Relaxed structures from a DFT study of Ga on Si's site at the C core of the Lomer edge dislocation in SiC (F-43m)

They can include metastable forms and reference structures, such as a clean host or a free molecule. Learned potentials proposed many of the starting structures, and made any amorphous part.

The defect in the dipole's cell (C280GaSi279, charge -1), relaxed in r2SCAN:
560
Lattice="15.3561 -15.482 -1.5404 15.3562 15.482 1.5401 0 0 12.3218" pbc="T T T"
C 23.544 -3.763 -0.078
Si 15.32 -13.817 0
C 16.974 -12.722 0
C 13.924 -12.646 0
Si 15.751 -9.395 0
Si 18.831 -9.441 0
Si 12.738 -9.321 0
Si 9.729 -9.211 0
C 20.432 -8.355 0
C 14.277 -8.265 0
C 17.315 -8.304 0
C 8.187 -8.197 0
C 11.27 -8.209 0
Si 6.649 -5.164 0
Si 9.726 -5.164 0
Si 12.734 -5.073 0
Si 15.733 -4.989 0
Si 18.827 -4.945 0.001
Si 21.982 -4.881 -0.01
Si 25.105 -4.88 -0.01
C 8.187 -4.179 0
C 5.179 -4.061 0
C 11.196 -4.06 0
C 14.162 -3.907 0
C 17.212 -3.86 0
C 20.338 -3.79 0.001
C 26.749 -3.79 0.002
Si 7.038 -1.041 0
Si 9.336 -1.041 0
Si 4.18 -0.677 0
Si 12.194 -0.677 0
Si 1.131 -0.581 0.001
Si 15.244 -0.581 0
Si 18.347 -0.511 0.001
Si 28.741 -0.511 0.001
Si 21.523 -0.358 0.007
Si 25.564 -0.358 0.007
C 15.077 -14.901 1.541
Si 14.078 -11.562 1.541
Si 17.127 -11.63 1.54
C 18.762 -10.561 1.54
C 15.668 -10.487 1.541
C 12.678 -10.374 1.54
Si 8.188 -7.186 1.54
Si 11.273 -7.189 1.54
Si 14.289 -7.196 1.54
Si 17.329 -7.19 1.54
Si 20.442 -7.199 1.54
Si 23.544 -7.204 1.54
C 6.641 -6.178 1.54
C 9.734 -6.178 1.54
C 12.777 -6.12 1.54
C 15.787 -6.083 1.54
C 18.868 -6.075 1.54
C 21.989 -6.038 1.54
Si 8.187 -3.177 1.54
Si 5.252 -3.018 1.54
Si 11.122 -3.018 1.54
Si 14.035 -2.822 1.54
Si 17.085 -2.755 1.54
Si 20.24 -2.65 1.54
Si 26.848 -2.65 1.54
Ga 23.544 -2.495 1.54
C 6.773 -2.051 1.54
C 9.602 -2.051 1.54
C 3.935 -1.759 1.54
C 12.44 -1.759 1.54
C 15.452 -1.668 1.54
C 18.531 -1.607 1.54
C 28.556 -1.607 1.54
C 21.65 -1.416 1.54
C 25.436 -1.416 1.54
Si 6.238 1.436 1.54
Si 10.137 1.436 1.54
Si 3.052 1.599 1.54
Si 13.323 1.599 1.54
Si 16.411 1.665 1.54
Si 19.43 1.762 1.54
Si 27.658 1.763 1.54
Si 22.255 2.08 1.54
Si 24.833 2.08 1.54
C 8.188 2.408 1.54
C 4.783 2.655 1.54
C 11.592 2.655 1.54
C 14.757 2.76 1.54
C 17.807 2.836 1.54
C 20.7 3.048 1.54
C 26.388 3.048 1.54
C 23.544 3.321 1.54
Si 6.623 5.947 1.54
Si 9.752 5.947 1.54
Si 12.9 6.041 1.541
Si 15.981 6.086 1.54
Si 18.993 6.161 1.54
Si 22.002 6.271 1.54
C 8.188 7.107 1.54
C 11.299 7.127 1.54
C 14.416 7.178 1.54
C 17.454 7.217 1.54
C 20.461 7.273 1.54
Si 18.997 10.409 1.54
Si 12.904 10.537 1.541
Si 15.998 10.493 1.54
C 14.519 11.622 1.541
C 17.569 11.575 1.54
Si 15.318 -13.817 3.081
C 16.973 -12.723 3.081
C 13.923 -12.646 3.083
Si 15.751 -9.395 3.081
Si 18.831 -9.441 3.08
Si 12.738 -9.321 3.081
Si 9.729 -9.211 3.081
C 20.432 -8.355 3.081
C 14.277 -8.265 3.081
C 17.315 -8.304 3.08
C 8.187 -8.197 3.081
C 11.27 -8.209 3.081
Si 6.649 -5.164 3.08
Si 9.726 -5.164 3.08
Si 12.734 -5.073 3.081
Si 15.733 -4.989 3.08
Si 18.827 -4.945 3.08
Si 21.983 -4.88 3.091
Si 25.105 -4.881 3.091
C 8.187 -4.179 3.08
C 5.179 -4.061 3.08
C 11.196 -4.06 3.08
C 14.162 -3.907 3.08
C 17.212 -3.86 3.08
C 20.338 -3.79 3.079
C 26.749 -3.79 3.079
Si 7.038 -1.041 3.08
Si 9.336 -1.041 3.081
Si 4.18 -0.677 3.08
Si 12.194 -0.677 3.08
Si 1.131 -0.581 3.08
Si 15.244 -0.581 3.08
Si 18.347 -0.511 3.079
Si 28.741 -0.511 3.079
Si 21.524 -0.359 3.072
Si 25.564 -0.358 3.073
C 5.901 0.376 3.08
C 10.474 0.376 3.081
C 2.805 0.516 3.081
C 13.57 0.516 3.081
C 16.654 0.581 3.081
C 19.74 0.69 3.088
C 27.347 0.69 3.088
C 22.722 1.066 3.081
C 24.367 1.067 3.081
Si 8.188 3.579 3.081
Si 4.91 3.762 3.081
Si 11.465 3.762 3.081
Si 14.604 3.852 3.081
Si 17.653 3.92 3.081
Si 20.609 4.097 3.08
Si 26.479 4.097 3.08
Si 23.544 4.283 3.08
C 6.597 4.782 3.081
C 9.778 4.782 3.081
C 12.969 4.921 3.081
C 16.063 4.995 3.081
C 19.053 5.107 3.081
C 22.013 5.268 3.081
C 25.074 5.268 3.081
Si 11.29 8.283 3.08
Si 14.402 8.291 3.081
Si 17.443 8.285 3.081
Si 20.459 8.293 3.08
C 9.742 9.444 3.081
C 12.864 9.407 3.08
C 15.944 9.399 3.081
C 18.954 9.362 3.08
Si 14.646 12.727 3.08
Si 17.696 12.66 3.081
C 16.279 13.814 3.081
C 23.544 -3.761 3.158
C 15.07 -14.904 4.621
Si 14.077 -11.562 4.622
Si 17.126 -11.63 4.621
C 18.761 -10.561 4.621
C 15.667 -10.487 4.621
C 12.678 -10.374 4.621
Si 8.188 -7.186 4.621
Si 11.273 -7.189 4.621
Si 14.288 -7.196 4.621
Si 17.328 -7.191 4.62
Si 20.437 -7.207 4.624
Si 23.544 -7.21 4.623
C 6.641 -6.178 4.621
C 9.734 -6.178 4.621
C 12.777 -6.119 4.621
C 15.787 -6.083 4.621
C 18.867 -6.076 4.621
C 21.981 -6.051 4.628
Si 8.187 -3.176 4.621
Si 5.251 -3.018 4.621
Si 11.124 -3.018 4.621
Si 14.04 -2.822 4.62
Si 17.097 -2.757 4.619
Si 20.26 -2.667 4.616
Si 26.828 -2.667 4.616
Si 23.544 -2.566 4.614
C 6.772 -2.051 4.621
C 9.603 -2.051 4.621
C 3.932 -1.759 4.621
C 12.443 -1.759 4.62
C 15.461 -1.669 4.62
C 18.555 -1.609 4.62
C 28.532 -1.609 4.62
C 21.766 -1.48 4.617
C 25.322 -1.48 4.616
Si 6.237 1.436 4.621
Si 10.138 1.436 4.621
Si 3.051 1.599 4.621
Si 13.324 1.599 4.621
Si 16.413 1.665 4.621
Si 19.431 1.763 4.622
Si 27.657 1.764 4.622
Si 22.255 2.081 4.618
Si 24.833 2.081 4.619
C 8.188 2.408 4.621
C 4.782 2.655 4.621
C 11.592 2.655 4.621
C 14.758 2.759 4.621
C 17.808 2.836 4.623
C 20.7 3.048 4.622
C 26.388 3.049 4.622
C 23.544 3.32 4.621
Si 6.623 5.947 4.621
Si 9.752 5.947 4.621
Si 12.9 6.041 4.621
Si 15.981 6.086 4.621
Si 18.993 6.161 4.621
Si 22.002 6.271 4.621
C 8.188 7.107 4.621
C 11.299 7.127 4.621
C 14.416 7.178 4.621
C 17.454 7.217 4.621
C 20.461 7.273 4.621
Si 18.997 10.409 4.621
Si 12.904 10.537 4.62
Si 15.998 10.493 4.621
C 14.519 11.622 4.62
C 17.569 11.575 4.621
Si 15.315 -13.819 6.161
C 13.918 -12.65 6.161
C 16.971 -12.724 6.161
Si 15.75 -9.395 6.161
Si 18.829 -9.444 6.162
Si 12.738 -9.32 6.161
Si 9.729 -9.21 6.161
C 20.429 -8.359 6.163
C 14.277 -8.265 6.161
C 17.315 -8.304 6.161
C 8.187 -8.196 6.161
C 11.27 -8.208 6.161
Si 6.649 -5.164 6.161
Si 9.726 -5.163 6.161
Si 12.735 -5.073 6.161
Si 15.733 -4.988 6.161
Si 18.824 -4.948 6.16
Si 21.969 -4.884 6.161
Si 25.118 -4.884 6.161
C 8.188 -4.179 6.161
C 5.179 -4.06 6.161
C 11.196 -4.06 6.161
C 14.163 -3.907 6.161
C 17.215 -3.86 6.161
C 20.34 -3.792 6.16
C 26.748 -3.792 6.16
C 23.544 -3.696 6.174
Si 7.038 -1.041 6.161
Si 9.337 -1.041 6.161
Si 4.178 -0.677 6.161
Si 12.197 -0.677 6.161
Si 1.126 -0.582 6.161
Si 15.249 -0.582 6.161
Si 18.356 -0.516 6.16
Si 28.731 -0.515 6.16
Si 21.553 -0.371 6.156
Si 25.535 -0.371 6.156
C 5.899 0.376 6.161
C 10.476 0.376 6.161
C 2.801 0.515 6.161
C 13.574 0.515 6.161
C 16.661 0.578 6.161
C 19.757 0.676 6.161
C 27.33 0.677 6.161
C 22.724 1.067 6.16
C 24.363 1.067 6.16
Si 8.188 3.578 6.161
Si 4.909 3.761 6.161
Si 11.466 3.761 6.161
Si 14.605 3.851 6.161
Si 17.654 3.92 6.162
Si 20.609 4.097 6.161
Si 26.478 4.098 6.161
Si 23.544 4.283 6.161
C 6.597 4.781 6.161
C 9.778 4.781 6.161
C 12.97 4.92 6.161
C 16.064 4.995 6.162
C 19.053 5.108 6.161
C 22.014 5.268 6.161
C 25.074 5.268 6.161
Si 11.295 8.275 6.164
Si 14.403 8.291 6.161
Si 17.443 8.286 6.161
Si 20.459 8.293 6.161
C 9.751 9.431 6.168
C 12.864 9.406 6.161
C 15.944 9.399 6.161
C 18.954 9.362 6.161
Si 14.634 12.725 6.159
Si 17.691 12.66 6.161
C 16.27 13.813 6.16
C 15.07 -14.904 7.701
Si 14.077 -11.562 7.7
Si 17.125 -11.632 7.701
C 18.76 -10.564 7.701
C 15.667 -10.488 7.7
C 12.678 -10.374 7.701
Si 8.188 -7.185 7.701
Si 11.273 -7.188 7.701
Si 14.288 -7.196 7.701
Si 17.328 -7.192 7.701
Si 20.436 -7.207 7.701
Si 23.544 -7.211 7.701
C 6.641 -6.178 7.701
C 9.734 -6.178 7.701
C 12.777 -6.119 7.701
C 15.788 -6.082 7.701
C 18.867 -6.076 7.701
C 21.987 -6.042 7.701
Si 8.187 -3.176 7.701
Si 5.25 -3.018 7.701
Si 11.125 -3.018 7.701
Si 14.041 -2.822 7.701
Si 17.098 -2.758 7.701
Si 20.26 -2.669 7.701
Si 26.828 -2.669 7.701
Si 23.544 -2.546 7.701
C 6.771 -2.051 7.701
C 9.603 -2.051 7.701
C 3.931 -1.759 7.701
C 12.444 -1.759 7.701
C 15.463 -1.67 7.701
C 18.559 -1.611 7.701
C 28.529 -1.611 7.701
C 21.771 -1.481 7.701
C 25.317 -1.481 7.701
Si 6.236 1.435 7.701
Si 10.139 1.435 7.701
Si 3.049 1.598 7.701
Si 13.326 1.598 7.701
Si 16.416 1.663 7.701
Si 19.438 1.757 7.701
Si 27.65 1.757 7.701
Si 22.255 2.08 7.701
Si 24.833 2.081 7.701
C 8.188 2.408 7.701
C 4.781 2.654 7.701
C 11.594 2.654 7.701
C 14.761 2.758 7.701
C 17.813 2.832 7.701
C 20.701 3.047 7.701
C 26.387 3.047 7.701
C 23.544 3.319 7.701
Si 6.622 5.943 7.702
Si 9.753 5.943 7.702
Si 12.902 6.038 7.702
Si 15.981 6.087 7.701
Si 18.993 6.162 7.701
Si 22.002 6.272 7.701
C 8.188 7.104 7.703
C 11.302 7.122 7.703
C 14.416 7.178 7.701
C 17.454 7.217 7.701
C 20.461 7.274 7.701
Si 18.996 10.409 7.701
Si 12.907 10.534 7.7
Si 15.998 10.493 7.701
C 14.517 11.622 7.701
C 17.568 11.575 7.701
Si 15.318 -13.818 9.241
C 16.973 -12.723 9.241
C 13.923 -12.646 9.239
Si 15.75 -9.396 9.241
Si 18.829 -9.444 9.24
Si 12.738 -9.321 9.241
Si 9.729 -9.211 9.241
C 20.429 -8.36 9.239
C 14.277 -8.265 9.241
C 17.315 -8.305 9.241
C 8.187 -8.197 9.241
C 11.27 -8.209 9.241
Si 6.649 -5.164 9.242
Si 9.726 -5.163 9.242
Si 12.735 -5.073 9.241
Si 15.733 -4.988 9.242
Si 18.824 -4.948 9.242
Si 21.969 -4.884 9.241
Si 25.118 -4.884 9.241
C 8.187 -4.179 9.241
C 5.179 -4.06 9.241
C 11.196 -4.06 9.241
C 14.163 -3.907 9.241
C 17.214 -3.86 9.241
C 20.34 -3.792 9.242
C 26.748 -3.792 9.242
C 23.544 -3.696 9.228
Si 7.038 -1.041 9.241
Si 9.337 -1.041 9.242
Si 4.178 -0.677 9.242
Si 12.197 -0.677 9.241
Si 1.126 -0.582 9.242
Si 15.25 -0.582 9.242
Si 18.356 -0.515 9.243
Si 28.731 -0.515 9.242
Si 21.553 -0.372 9.246
Si 25.534 -0.371 9.246
C 5.899 0.376 9.241
C 10.476 0.376 9.242
C 2.801 0.515 9.242
C 13.574 0.515 9.241
C 16.661 0.578 9.241
C 19.757 0.676 9.241
C 27.33 0.677 9.241
C 22.724 1.067 9.242
C 24.363 1.067 9.242
Si 8.188 3.576 9.241
Si 4.908 3.76 9.241
Si 11.467 3.76 9.241
Si 14.606 3.85 9.241
Si 17.655 3.92 9.24
Si 20.609 4.097 9.241
Si 26.478 4.098 9.241
Si 23.544 4.283 9.241
C 6.596 4.779 9.241
C 9.779 4.779 9.241
C 12.971 4.918 9.241
C 16.064 4.994 9.241
C 19.054 5.108 9.241
C 22.014 5.268 9.241
C 25.074 5.268 9.241
Si 11.295 8.275 9.241
Si 14.404 8.29 9.241
Si 17.443 8.286 9.241
Si 20.459 8.293 9.241
C 9.744 9.44 9.241
C 12.864 9.406 9.241
C 15.943 9.399 9.241
C 18.954 9.363 9.241
Si 14.633 12.724 9.241
Si 17.69 12.66 9.241
C 16.268 13.812 9.241
C 15.078 -14.901 10.781
Si 14.078 -11.562 10.781
Si 17.127 -11.63 10.782
C 18.762 -10.561 10.782
C 15.668 -10.487 10.781
C 12.678 -10.374 10.781
Si 8.188 -7.186 10.782
Si 11.273 -7.189 10.782
Si 14.288 -7.197 10.782
Si 17.328 -7.191 10.782
Si 20.437 -7.207 10.778
Si 23.544 -7.21 10.779
C 6.641 -6.178 10.782
C 9.734 -6.178 10.782
C 12.777 -6.12 10.781
C 15.787 -6.083 10.781
C 18.867 -6.076 10.781
C 21.981 -6.051 10.774
Si 8.187 -3.176 10.782
Si 5.251 -3.018 10.782
Si 11.124 -3.018 10.782
Si 14.04 -2.822 10.782
Si 17.097 -2.757 10.783
Si 20.26 -2.667 10.786
Si 26.828 -2.667 10.786
Si 23.544 -2.567 10.789
C 6.772 -2.051 10.781
C 9.603 -2.051 10.782
C 3.932 -1.759 10.782
C 12.443 -1.759 10.782
C 15.461 -1.669 10.782
C 18.555 -1.609 10.782
C 28.533 -1.609 10.783
C 21.765 -1.48 10.786
C 25.323 -1.48 10.786
Si 6.237 1.435 10.782
Si 10.138 1.435 10.782
Si 3.051 1.599 10.782
Si 13.324 1.599 10.782
Si 16.413 1.664 10.781
Si 19.43 1.763 10.78
Si 27.657 1.763 10.78
Si 22.255 2.081 10.784
Si 24.833 2.081 10.784
C 8.188 2.408 10.782
C 4.782 2.654 10.782
C 11.593 2.654 10.782
C 14.758 2.759 10.781
C 17.808 2.836 10.779
C 20.7 3.048 10.78
C 26.388 3.049 10.78
C 23.544 3.32 10.781
Si 6.622 5.943 10.781
Si 9.753 5.943 10.781
Si 12.902 6.038 10.781
Si 15.981 6.086 10.781
Si 18.993 6.161 10.781
Si 22.002 6.271 10.781
C 8.188 7.104 10.78
C 11.302 7.122 10.78
C 14.417 7.177 10.781
C 17.454 7.217 10.781
C 20.461 7.273 10.781
Si 18.996 10.409 10.782
Si 12.907 10.534 10.783
Si 15.998 10.493 10.782
C 14.517 11.622 10.782
C 17.568 11.575 10.782
C 5.9 0.376 12.322
C 10.474 0.376 12.322
C 2.805 0.516 12.322
C 13.57 0.516 12.322
C 16.654 0.581 12.321
C 19.74 0.69 12.314
C 27.348 0.69 12.314
C 22.721 1.066 12.321
C 24.367 1.067 12.321
Si 8.188 3.578 12.322
Si 4.91 3.762 12.322
Si 11.465 3.761 12.322
Si 14.605 3.852 12.322
Si 17.654 3.92 12.321
Si 20.609 4.097 12.322
Si 26.479 4.097 12.322
Si 23.544 4.283 12.322
C 6.597 4.781 12.322
C 9.778 4.781 12.322
C 12.969 4.921 12.322
C 16.063 4.995 12.322
C 19.053 5.107 12.322
C 22.013 5.268 12.321
C 25.074 5.268 12.321
Si 11.295 8.275 12.319
Si 14.403 8.29 12.322
Si 17.443 8.285 12.322
Si 20.459 8.293 12.322
C 9.751 9.43 12.315
C 12.864 9.406 12.322
C 15.944 9.399 12.322
C 18.954 9.362 12.322
Si 14.634 12.725 12.323
Si 17.691 12.66 12.322
C 16.27 13.813 12.322
